Simulation summary

rev-vdW-DF2 predicts that the elementary step CHC* + * → CH* + C* on Ru(10-11) (remark: this method missed its lab check) has an energy barrier for the surface reaction from the adsorbed initial state of 0.52 eV.
optB88-vdW//rev-vdW-DF2 gives MoO2F2* → MoOF2* + O* on Mo(110) (remark: the same calculation in rev-vdW-DF2 missed its lab check; it probably has a faster way to split) an energy barrier for the surface reaction from the adsorbed initial state of 0.18 eV and a TS energy vs. gas-phase reactant of -3.90 eV.
optB88-vdW//rev-vdW-DF2 gives the reaction Mo(NH2)F3* → Mo(NH)F3* + H* on Mo/N-terminated β-Mo2N(001) (remark: the same calculation in rev-vdW-DF2 missed its lab check; the program warned about an electronic state) an energy barrier for the surface reaction from the adsorbed initial state of 1.17 eV.
optB88-vdW//rev-vdW-DF2 predicts that the reaction Al(N(CH3)3)* → Al* + N(CH3)3* on Ir(111) (remark: the same calculation in rev-vdW-DF2 missed its lab check) has an energy barrier for the surface reaction from the adsorbed initial state of 1.30 eV.
RPBE//rev-vdW-DF2 gives the surface reaction cyclo[CH(O)CHCH2CHCHCH](ads) → cyclo[CCH(O)CHCHCHCH2](ads) + H(ads) on Rh(211) an energy barrier for the surface reaction from the adsorbed initial state of 1.02 eV.
optB88-vdW//rev-vdW-DF2 gives the reaction acac* → CH3C(O)CHC(CH2)O* + H* on Al/Co-terminated CoAl(110) (acac: acetylacetonate) (remark: the same calculation in rev-vdW-DF2 missed its lab check) an energy barrier for the surface reaction from the adsorbed initial state of 0.61 eV.